Calculated properties

MS-PBEl gives B4NP2Sb (space group P3m1) a DOS near E_F (about ±0.2 eV) of 0.109 states/eV per atom. r2SCAN gives CaMg (space group Pm3̄m, no. 221) a theoretical density of 1.706 g/cm3, an average nearest-neighbour interatomic distance of 3.440 Å, a unit-cell parameter a of 3.972 Å and an average distance from the Mg site to its 8 nearest neighbors of 3.440 Å. HSE03 predicts that wurtzite AlAs (space group P63mc) has a calculated electronic band gap of 2.2 eV. As measured, AlAs (cubic, F-43m) has a band gap of 2.16 eV (indirect). r2SCAN predicts that Ti3Ru4Al (space group R-3m) has an intrinsic resistivity at 300 K of 15 uOhm cm. LDA predicts that Ba2AlSbO6 (space group Fm-3m) has a calculated minimum direct energy gap of 1.440 eV. r2SCAN predicts that SrCaSbI (space group R3m, no. 160) has a theoretical density of 4.144 g/cm3, an average nearest-neighbour interatomic distance of 3.252 Å, a unit-cell parameter a of 4.750 Å, a cell length c of 23.16 Å and an average distance from the Sb site to its 6 nearest neighbors of 3.180 Å. r2SCAN predicts that orthorhombic Cu₃Ge (-1.5% uniaxial strain along [001]) has a lowest zone-center optical phonon frequency (negative if imaginary) of 108.5 cm^-1. PET-OMAD-S (machine-learned potential) predicts that Bi₂Ti₄O₁₁ (space group C2/m, no. 12) (+1% uniaxial strain along [010], other dimensions held) (remark: without LO-TO splitting) has a highest Γ-point phonon frequency of 855 cm^-1. r2SCAN predicts that NaRuO3 (space group P21/m) has an atomic volume of 12 A^3/atom. r2SCAN predicts that LiCdAs (space group P6₃mc, no. 186) (remark: doubtful: the gap is so narrow that the bands may be inverted) has a hole eff. mass (directional harmonic avg.) of 0.123 m₀. r2SCAN+D3(BJ) predicts that H₂InCl₅ (space group P1, no. 1) has a hole eff. mass (directional harmonic avg.) of 1.911 m₀. PET-OMat-S (machine-learned potential) predicts that FePtNi (space group I4mm) (+0.8% biaxial strain in the (110) plane) has a lowest zone-center optical phonon frequency (negative if imaginary) of 118.9 cm^-1. PBEsol predicts that BaYZnAg₃ (space group Cc, no. 9) has an atomic volume of 24 A^3/atom. PET-MAD-S 1.6 (machine-learned potential) predicts that Cd₃HgSTe₃ (space group P3m1, no. 156) has an atomic volume of 33 A^3/atom. LDA gives HfRuI₆ (space group P3̄1m, no. 162) (+1.5% biaxial strain in the (0001) plane) an atomic volume of 34 A^3/atom. HSE06 gives SrCa₂LaNi (space group P4/mmm, no. 123) an atomic volume of 37 A^3/atom. PBEsol gives HfTiNi₂W₂ (space group Imm2, no. 44) an atomic volume of 15 A^3/atom. PBEsol gives SrIn₂H₂ (space group P3̄m1, no. 164) an atomic volume of 19 A^3/atom. r2SCAN predicts that SbP3 (space group R3) (remark: doubtful) has a mean electronic dielectric constant ε_∞ of 17.54 and a polarization-averaged long-wavelength refractive index of 4.188. DSH gives BaPbO₃ (space group C2/m, no. 12) a calculated minimum direct energy gap of 3.718 eV. HSEsol gives AlBN₂ (space group P3m1, no. 156) (+4.5% shear strain between [11-20] and [1-100]) a calculated electronic band gap of 5.2 eV. PBEsol predicts that Hf₂MoSb (space group P4/mmm, no. 123) has a product of resistivity and electron mean free path, averaged over directions of 11.32 10⁻¹⁶ Ω m², a product of resistivity and electron mean free path in the ab plane of 13.16 10⁻¹⁶ Ω m², a ρ_0λ along c of 8.844 10⁻¹⁶ Ω m², a VRH Poisson's ratio of 0.307, a speed of sound (longitudinal, polycrystalline) of 4.380 km s⁻¹ and a transverse acoustic velocity v_T in polycrystalline form of 2.312 km s⁻¹. PBEsol predicts that CaSn₂Bi (space group P4/mmm, no. 123) (remark: doubtful) has a Fermi velocity averaged over the Fermi surface of 6.951 10⁵ m/s. vdW-DF2 predicts that KGaF₃ (space group P1̄, no. 2) has an electron effective mass of 1.06 m₀.